Calculated properties

Within DD-PBE0, Zr on the Hf sublattice at the (100) twin boundary of monoclinic HfO₂ (defect charge 0, 1 atom per 1.10 nm² of GB plane) (remark: not checked against measurements) is found to have an energy change on moving the solute from a substitutional site in bulk HfO₂ to the most stable segregation site of 0.00 eV.